Simulation summary

Formula & Symmetry & Case & Theory & Remark & Surface energy per unit area [J m⁻²] \\
\hline
Fe₃MnPtNi(110) surface & P4mm, #99 & 7.2 Å film & LDA & doubtful: it includes the strain energy of another functional's geometry & 3.37 \\
In₂GaP₃(100) surface & I4̄m2, #119 & 4.0 Å film & WC & - & 0.62 \\